Formula  Space group  Method  Remark  Alloy formation enthalpy from the R3m parent compounds W2S3Te and W2S3Se [meV atom⁻¹]
W4S6TeSe  Pm  HSE06+D3(BJ)  doubtful: it includes the strain energy of another functional's geometry  -2.701